Computed values

Calculations on tetragonal TaNbAgNi (P4mm, #99) with PET-OMat-S (machine-learned potential) yield a formation energy from the elements of 0.1 eV per atom. Calculations on monoclinic Cd3Zn2STe4 (Cm, #8) with vdW-DF3-opt2 (remark: doubtful: it includes the strain energy of another functional's geometry) yield a formation energy from the elements of -0.5 eV per atom.